crystal & space group & case & theory & theoretical lowest direct bandgap [eV] \\
\hline
trigonal ordered AlP$_{0.5}$Sb$_{0.5}$ & P3m1 & at 2 GPa & r²SCAN & 0.776 \\